{"compound": "orthorhombic GeSi₃O₈", "space_group": "Cmmm", "system": "neutral interstitial F, supercell of 24 atoms", "method": "GGA-PBE", "net spin moment of the cell [μB]": 1, "largest spin moment on one atom [μB]": 0.525}
{"compound": "bcc Fe", "space_group": "Im-3m", "method": "r²SCAN", "net spin moment of the cell [μB]": 42.33, "largest spin moment on one atom [μB]": 2.715, "experiment": "ordered moment 2.2 μB (for Fe, polarized neutron diffraction)"}
{"compound": "In3P2As", "space_group": "P3m1", "system": "Ru substituting for In (next to 1 As and 3 P), 1 in 12", "method": "LDA", "remark": "doubtful", "net spin moment of the cell [μB]": 0.031, "largest spin moment on one atom [μB]": 0.013}
{"compound": "monoclinic Al₂PAs", "space_group": "Pm", "system": "Se on the As site (site 2 of 3), substituted fraction x = 1/6", "method": "GGA-PBE", "remark": "doubtful", "net spin moment of the cell [μB]": 0.111, "largest spin moment on one atom [μB]": 0.002}
{"compound": "trigonal MgCdTe₂", "space_group": "P3m1", "system": "Bi on the Mg site, substituted fraction x = 1/9", "method": "LDA", "remark": "doubtful", "net spin moment of the cell [μB]": 0.499, "largest spin moment on one atom [μB]": 0.206}
{"compound": "trigonal CaCd₂As₂", "space_group": "P3̄m1", "system": "neutral antisite Cd on the As sublattice, supercell of 30 atoms", "method": "GGA-PBE", "remark": "doubtful: the moment doesn't fit the electron count, so bands are partly filled on this k-mesh", "net spin moment of the cell [μB]": 1.235, "largest spin moment on one atom [μB]": 0.103}
{"compound": "rhombohedral ZrSiC₂", "space_group": "R3m", "system": "N on the C site (next to 1 Si), at a (0001) biaxial strain of +3.6% (ordered structure's axes), site fraction 1/14", "method": "GGA-PBE", "remark": "doubtful: the moment doesn't fit the electron count, so bands are partly filled on this k-mesh", "net spin moment of the cell [μB]": 0.555, "largest spin moment on one atom [μB]": 0.037}
{"compound": "hexagonal La₂Si₃O₉", "space_group": "P6₃/m", "system": "neutral vacant La site, supercell of 28 atoms", "method": "PW91", "net spin moment of the cell [μB]": 3, "largest spin moment on one atom [μB]": 0.381}
{"compound": "MgCdZn4O6", "space_group": "P3m1", "system": "neutral Zn vacancy (site 1 of 4), 36-atom cell", "method": "PBE+D3", "remark": "doubtful: the moment doesn't fit the electron count, so bands are partly filled on this k-mesh", "net spin moment of the cell [μB]": 1.788, "largest spin moment on one atom [μB]": 0.379}
{"compound": "quartz (silicon dioxide)", "space_group": "P3₂21", "system": "N on the O site, 16.7% N doping", "method": "GGA-PBE", "net spin moment of the cell [μB]": 1, "largest spin moment on one atom [μB]": 0.714}
{"compound": "ZrTi3O8", "space_group": "C222", "system": "neutral Ti vacancy (site 1 of 2), 36-atom cell", "method": "r²SCAN", "net spin moment of the cell [μB]": 0.000, "largest spin moment on one atom [μB]": 0.618}
{"compound": "CdZn2O3", "space_group": "P3m1", "system": "neutral Cd vacancy, 24-atom cell", "method": "GGA-PBE", "net spin moment of the cell [μB]": 1.97, "largest spin moment on one atom [μB]": 0.356}
{"compound": "Na3As-type trisodium antimonide", "system": "neutral vacant Na site (11-fold site), supercell of 24 atoms", "method": "GGA-PBEsol", "remark": "doubtful", "net spin moment of the cell [μB]": 0.071, "largest spin moment on one atom [μB]": 0.005}
{"compound": "rhombohedral InGaZnO₄ (indium gallium zinc oxide)", "space_group": "R3m", "system": "Cd on the Ga site, substituted fraction x = 1/4", "method": "r²SCAN", "remark": "doubtful", "net spin moment of the cell [μB]": 0.995}
{"compound": "HfNCl", "space_group": "R-3m", "system": "neutral Hf vacancy, under +1.6% of biaxial strain in the (0001) plane (on the ordered crystal's own axes), 24-atom cell", "method": "r2SCAN+rVV10", "remark": "doubtful", "net spin moment of the cell [μB]": 2, "largest spin moment on one atom [μB]": 0.559}
{"compound": "NaCl-type barium sulphide", "system": "P on the S site, substituted fraction x = 1/16", "method": "GGA-PBE", "remark": "doubtful", "net spin moment of the cell [μB]": 1}
{"compound": "WMo3S8", "space_group": "Cm", "system": "Cl substituting for S (site 6 of 6), 4.17% Cl", "method": "PBE+D3(BJ)", "remark": "doubtful", "net spin moment of the cell [μB]": 0.025, "largest spin moment on one atom [μB]": 0.007}
{"compound": "monoclinic GeSi₂N₄", "space_group": "Cc", "system": "C on the N site (site 4 of 4), substituted fraction x = 1/16", "method": "GGA-PBEsol", "net spin moment of the cell [μB]": 1, "largest spin moment on one atom [μB]": 0.365}
{"compound": "tetragonal BaHfS₃ (barium hafnium sulfide)", "space_group": "I4/mcm", "system": "neutral vacant Hf site, supercell of 30 atoms", "method": "GGA-PBE", "remark": "doubtful", "net spin moment of the cell [μB]": 0.430, "largest spin moment on one atom [μB]": 0.062}
{"compound": "monoclinic Mg₅Zn₂O₇", "space_group": "C2/m", "system": "neutral interstitial H, supercell of 42 atoms", "method": "revTPSS", "remark": "doubtful", "net spin moment of the cell [μB]": 0.323, "largest spin moment on one atom [μB]": 0.034}
{"compound": "K6BiSbS8", "space_group": "Cm", "system": "Sr substituting for K (site 1 of 4), 16.7% Sr", "method": "PBE+D3", "net spin moment of the cell [μB]": 0.995, "largest spin moment on one atom [μB]": 0.131}
{"compound": "beta-indium(II) selenide", "space_group": "P6₃/mmc", "system": "As on the Se site, substituted fraction x = 1/16", "method": "r2SCAN+D3(BJ)", "remark": "doubtful", "net spin moment of the cell [μB]": 0.222, "largest spin moment on one atom [μB]": 0.047}
{"compound": "trigonal InAlN₂", "space_group": "P3m1", "system": "neutral vacant Al site, supercell of 36 atoms", "method": "GGA-PBEsol", "remark": "doubtful: the moment doesn't fit the electron count, so bands are partly filled on this k-mesh", "net spin moment of the cell [μB]": 2.833, "largest spin moment on one atom [μB]": 0.445}
{"compound": "Sn3GeO8", "space_group": "P2", "system": "In substituting for Sn (site 1 of 3), 1 in 6", "method": "r²SCAN", "net spin moment of the cell [μB]": 1, "largest spin moment on one atom [μB]": 0.186}
{"compound": "tetragonal Cd₂ZnTe₃", "space_group": "I4̄m2", "system": "Mn on the Zn site, substituted fraction x = 1/5", "method": "PBE0", "remark": "doubtful", "net spin moment of the cell [μB]": 5}
{"compound": "rhombohedral GaAl₅N₆", "space_group": "R3", "system": "neutral vacant Al site (site 3 of 3), supercell of 48 atoms", "method": "GGA-PBE", "net spin moment of the cell [μB]": 3.001, "largest spin moment on one atom [μB]": 0.426}
{"compound": "monoclinic SnSi₄C₅", "space_group": "Cm", "system": "neutral vacant C site (site 4 of 5), supercell of 30 atoms", "method": "GGA-PBEsol", "remark": "doubtful: the moment doesn't fit the electron count, so bands are partly filled on this k-mesh", "net spin moment of the cell [μB]": 1.185, "largest spin moment on one atom [μB]": 0.161}
{"compound": "YbMg2Bi2", "space_group": "P-3m1", "system": "neutral Mg vacancy, under -1.2% of biaxial strain in the (0001) plane, 30-atom cell", "method": "r2SCAN+rVV10", "remark": "doubtful; 4f moments left out", "net spin moment of the cell [μB]": 0.334, "largest spin moment on one atom [μB]": 0.069}
{"compound": "tetragonal Sr₂FeO₃Cl", "space_group": "P4/nmm", "system": "N on the O site (next to 2 Fe), 8.33% N doping", "method": "GGA-PBE", "net spin moment of the cell [μB]": 17.17, "largest spin moment on one atom [μB]": 3.596}
{"compound": "monoclinic KLaC₄", "space_group": "C2", "system": "neutral vacant La site, supercell of 24 atoms", "method": "GGA-PBE", "net spin moment of the cell [μB]": 0.990, "largest spin moment on one atom [μB]": 0.191}
{"compound": "willemite-II trisilicon tetranitride", "system": "Al on the Si site, 8.33% Al doping", "method": "rSCAN", "net spin moment of the cell [μB]": 1, "largest spin moment on one atom [μB]": 0.071}
{"compound": "rhombohedral AgTaO₃ (silver tantalate)", "space_group": "R3̄c", "system": "neutral vacant Ta site, supercell of 40 atoms", "method": "GGA-PBEsol", "net spin moment of the cell [μB]": 0.999, "largest spin moment on one atom [μB]": 0.312}